Calculated properties

## full-Heusler Pd₂TiSn
r2SCAN, from the optical spectrum results
plasma energy of the free electrons: 3.75 eV

## monoclinic Li₃NbO₄ in C2/m, no. 12
r2SCAN+rVV10 results
energy of formation: -2.6 eV per atom

## monoclinic BaGa₂O₄ in Cm, no. 8
HSE06 results
net moment: 0.0 μB per atom

## Sr5Pb3TeBr14 in Imm2
HSE06+D3 results
net moment: 0.0 μB per atom

## orthorhombic RbMgPS₄ in I222, no. 23
r2SCAN+rVV10 results
volume: 27 Å³ per atom

## MnSbSe2I in C2/m
r2SCAN+rVV10 results
mean electron mass: 0.44 electron masses

## tetragonal MgSn₂ in I4₁/amd, no. 141
r²SCAN results
energy of formation: 0.0 eV per atom

## tetragonal NaAlTe₂ in I4̄2d, no. 122
r2SCAN+rVV10 results
density: 3.84 g/cm³
energy above competing phases: 8 meV/atom
cohesive energy: 3.27 eV/atom